Simulation summary

- monoclinic Ta-Co-Ir-Al compound Ta₄Co₃Ir₃Al₆ (space group No. 5): MS-B86bl (remark: doubtful: it includes the strain energy of another functional's geometry) total energy with respect to the Fmm2 configuration with 75% unlike-atom pairs -5.448 meV/atom
- orthorhombic LaMn₂Si₂N (space group No. 65): DFT-PBEsol mass density 6.372 g/cm3, mean nearest-neighbor separation 2.240 Å, a 5.583 Å, lattice parameter b 5.591 Å, unit-cell parameter c 5.326 Å, average distance from the Si site to its 5 nearest neighbors 2.445 Å
- monoclinic Ag₂ZnGa₂S₅ (silver zinc gallium sulfide) (space group No. 8), -1.5% (001) biaxial strain: PET-MAD-S 1.6 (machine-learned potential) strain energy E_s 2.417 meV/atom, direction-averaged in-plane stress σ_ip (positive for tension) -1.226 GPa
- rhombohedral ordered AlP₀.₇₅As₀.₂₅ (space group No. 160), constrained to the Ga₄P₃As lattice: DFT (LDA) effective mass of electrons 0.31 m_0
- cubic Cr-Au compound CrAu₃ (space group No. 221), (001) in-plane biaxial strain of +2%, no out-of-plane cell relaxation: DFT-HSE06 theoretical E_g 0.00 eV
- hexagonal LuAgO₂ (lutetium silver oxide) (space group No. 194): PET-MAD-S 1.6 (machine-learned potential) single-crystal elastic constant C44 8.61 GPa, Voigt-Reuss-Hill Poisson ratio ν_VRH 0.375
- trigonal Sn₃Mn₃Se₂Te₄ (space group No. 156): DFT-PBEsol mean density of states in a window of roughly ±0.4 eV centred on E_F 0.488 states/eV per atom, spin polarization around the Fermi energy -30.58 %, largest on-site spin moment 4.094 Bohr magnetons
- tetragonal Al₄Bi₂SeS (space group No. 119): SevenNet-0 (machine-learned potential) (remark: without LO-TO splitting) highest optical phonon frequency at Γ 261 cm-1
- tetragonal Mn-Au-Zn compound MnAu₄Zn₃ (space group No. 139): WC net magnetization 0.50 μ_B/atom
- trigonal SnSeO (space group No. 156): r²SCAN+D3(BJ) mean density of states in a window of roughly ±0.4 eV centred on E_F 0.161 states/eV per atom
- orthorhombic SnPSe (space group No. 71): DFT-PBEsol atomic volume 24.1 Å3/atom
- orthorhombic OF₂ (space group No. 62), 4 GPa: HSEsol theoretical E_g 4.91 eV
- rhombohedral Ti₃Si₄C₇ (space group No. 160): SOGGA (remark: doubtful: it includes the strain energy of another functional's geometry) ΔE_f -0.10 eV per atom
- Hg7O3Cl2 (space group Pbcm), +2% biaxial strain in the (001) plane: DFT-PBEsol strain energy E_s 3.582 meV/atom, direction-averaged in-plane stress σ_ip (positive for tension) 1.330 GPa
- tetragonal Pd-Ni-Sn compound Pd₂NiSn (space group No. 123): GAM softest optical mode frequency at q = 0 (negative if unstable) 132.5 cm-1
- rhombohedral Sr₂AgO₂I (space group No. 166), constrained to the Sr₂AgO₂Br lattice: DFT-r2SCAN theoretical lowest direct bandgap 3.209 eV
- TaWMo4CuIr (space group Pmm2), +3% biaxial strain in the (010) plane: HISS atomic volume 15.7 Å3/atom
- monoclinic ordered Tl₂S₀.₅Se₀.₅ (space group No. 12), -0.8% (010) biaxial strain: r²SCAN+rVV10 atomic volume 30.4 Å3/atom
- tetragonal ZrIr₂SiGe (space group No. 107): DFT-r2SCAN a 4.004 Å, unit-cell parameter c 30.08 Å, mass density 11.91 g/cm3, mean nearest-neighbor separation 2.497 Å, shortest Ir–neighbor distance in the first coordination shell 2.365 Å, longest Ir–neighbour distance in the first coordination sphere 2.455 Å
- tetragonal Cr₄BC (space group No. 97): TPSS mean density of states in a window of roughly ±0.2 eV centred on E_F 0.821 states/eV per atom
- tetragonal Sc₂FeAl₄Si₂ (scandium iron aluminum silicide) (space group No. 139): revTPSS atomic volume 16.4 Å3/atom
- trigonal In₂ScN₃ (indium scandium nitride) (space group No. 156): DFT-PBEsol directional harmonic mean hole mass ⟨1/m_h*⟩⁻¹ 0.425 m_0
- Ruddlesden–Popper Sr₃Ti₂O₇ (space group No. 139), -4.5% (110) biaxial strain: DFT-r2SCAN effective mass of electrons 0.62 m_0
- hexagonal Pt₂Zn₄AlSi (platinum zinc aluminum silicide) (space group No. 187): DFT-r2SCAN atomic volume 15.3 Å3/atom